Calculated properties

MgCl$_{2}$O$_{4}$ in P2$_{1}$/m by r2SCAN+rVV10 -> magnetic moment per atom 0.00 μ_B/atom
Pd2AgSn in Fm-3m by r²SCAN -> magnetic moment per atom 0.00 μ_B/atom
InSbO$_{4}$ in Cmmm by r²SCAN -> magnetic moment per atom 0.00 μ_B/atom
RhCa$_{2}$H$_{6}$ in P4/mmm by r²SCAN -> magnetic moment per atom 0.00 μ_B/atom
BaAg2Au2Sb2 in R-3m by r2SCAN+rVV10 -> magnetic moment per atom 0.00 μ_B/atom
NbSe$_{3}$ in P2$_{1}$/m by r2SCAN+rVV10 -> magnetic moment per atom 0.00 μ_B/atom
K2Al2Sb2O7 in R-3m by GGA-PBEsol -> magnetic moment per atom 0.00 μ_B/atom
ThSi2-type BaGe$_{2}$ by GGA-PBE -> magnetic moment per atom 0.00 μ_B/atom
TaZrLi$_{5}$O$_{7}$ in C2/m by HSE -> magnetic moment per atom 0.00 μ_B/atom
TaHfCAs in P-3m1 by r²SCAN -> magnetic moment per atom 0.00 μ_B/atom
PbGe$_{2}$Se$_{3}$ in Cc by r2SCAN+rVV10 -> magnetic moment per atom 0.00 μ_B/atom
Ir$_{2}$CaP$_{2}$ in P3$_{2}$21 by r²SCAN -> magnetic moment per atom 0.00 μ_B/atom